Computed values

* KBaGdMo3O12 (Cc): r2SCAN+U maximum longitudinal piezoelectric constant e$_{33}$ 0.18 C/m², maximum longitudinal piezoelectric strain coefficient 2.4 pC/N, largest shear piezoelectric strain constant 3.9 pC/N, piezoelectric d coefficient for hydrostatic loading 2.0 pC/N, maximum effective transverse piezoelectric coefficient e$_{31}$,f 0.13 C/m²
* indium aluminum nitride InAl$_2$N$_3$ (No. 36): DFT (PBEsol) maximum longitudinal piezoelectric constant e$_{33}$ 1.49 C/m², maximum longitudinal piezoelectric strain coefficient 6.6 pC/N, maximum piezoelectric voltage constant g$_{33}$ 56.8 mV m/N, largest shear piezoelectric strain constant 8.4 pC/N, piezoelectric d coefficient for hydrostatic loading 0.6 pC/N, maximum electromechanical coupling coefficient k_t² 6.4 %
* Gd5Y3O12 (C2): DFT (r2SCAN) maximum longitudinal piezoelectric constant e$_{33}$ 0.04 C/m², maximum longitudinal piezoelectric strain coefficient 0.2 pC/N, largest shear piezoelectric strain constant 0.2 pC/N, piezoelectric d coefficient for hydrostatic loading 0.2 pC/N, algebraically smallest principal piezoelectric strain constant under a polar-axis field 0.0 pC/N, maximum effective transverse piezoelectric coefficient e$_{31}$,f 0.01 C/m²
* lithium iron orthosilicate (Li$_2$FeSiO$_4$) (No. 31): r2SCAN+U maximum longitudinal piezoelectric constant e$_{33}$ 1.11 C/m², maximum longitudinal piezoelectric strain coefficient 11.1 pC/N, largest shear piezoelectric strain constant 14.2 pC/N, piezoelectric d coefficient for hydrostatic loading 2.3 pC/N, algebraically smallest principal piezoelectric strain constant under a polar-axis field -4.9 pC/N, maximum effective transverse piezoelectric coefficient e$_{31}$,f 1.07 C/m²
* potassium vanadium oxide K$_2$V$_3$O$_8$ (No. 100): DFT (r2SCAN) maximum longitudinal piezoelectric constant e$_{33}$ 0.59 C/m², piezoelectric d coefficient for hydrostatic loading 11.4 pC/N, algebraically smallest principal piezoelectric strain constant under a polar-axis field -0.82 pC/N
* Ag2BeSnSe4 (I-4): r2SCAN+rVV10 maximum longitudinal piezoelectric constant e$_{33}$ 0.32 C/m², maximum piezoelectric voltage constant g$_{33}$ 90.2 mV m/N, piezoelectric d coefficient for hydrostatic loading 0.0 pC/N, maximum electromechanical coupling coefficient k_t² 1.1 %, maximum effective transverse piezoelectric coefficient e$_{31}$,f 0.43 C/m²
* potassium cobalt oxide K$_{10}$Co$_4$O$_9$ (No. 1): r2SCAN+U maximum longitudinal piezoelectric constant e$_{33}$ 0.30 C/m², maximum effective transverse piezoelectric coefficient e$_{31}$,f 0.52 C/m², piezoelectric d coefficient for hydrostatic loading 3.8 pC/N
* rhombohedral bismuth iron oxide: DFT (r2SCAN) maximum longitudinal piezoelectric constant e$_{33}$ 5.09 C/m², maximum longitudinal piezoelectric strain coefficient 148.67 pC/N, largest shear piezoelectric strain constant 291.8 pC/N, piezoelectric d coefficient for hydrostatic loading 28.5 pC/N, algebraically smallest principal piezoelectric strain constant under a polar-axis field 5.7 pC/N, maximum effective transverse piezoelectric coefficient e$_{31}$,f 7.64 C/m²